Calculated properties

According to PBE, orthorhombic CuGaAsCl [I2_12_12_1] ((100) biaxial strain, ε = -0.8%) has an a-axis length of 5.840 Å, a length of lattice vector b of 5.911 Å, a c of 10.67 Å, a theoretical density of 4.394 g/cm^3, an average distance from each atom to its closest neighbor of 2.413 Å and a minimum first-shell distance around Ga of 2.412 Å.